| crystal | space group | system | method | result |
|---|---|---|---|---|
| ThIrSi3 | I4mm | neutral Si-on-Ir antisite, -2% biaxial epitaxial strain on (001) (ordered-phase indexing), 25-atom simulation cell | DFT (PBEsol) | electronic DOS in a window of about ±0.4 eV centered on the Fermi energy 0.470 states/eV per atom |
| Sc3SeS2 | Immm | (100) surface plane, 7.4 Å thick | HSE12s | electronic DOS in a window of about ±0.2 eV centered on the Fermi energy 0.424 states/eV per atom |